[a mean-field microkinetic model on optB88-vdW//rev-vdW-DF2 (worse than guessing on published processes)] thermal atomic layer deposition of TaSi2 from Ta(CH3)3Cl2 followed by SiH4 on the Si-terminated TaSi2(10-12) surface, doses: 10 Pa for 2 s then 100 Pa for 10 s, with 5 s purges (remark: this model missed its lab check; the model has no sink for the precursor's carbon, so any that stays limits growth; saturation is unsure, as dense layers rebuild the surface; no growth of TaSi2, with solid SiC favoured; that may be false, as this functional puts deposition too far uphill; not yet steady): net growth per cycle of silicon at a deposition temperature of 400 °C = 0.00 atoms/nm², net growth per cycle of tantalum at a deposition temperature of 400 °C = 0.00 atoms/nm²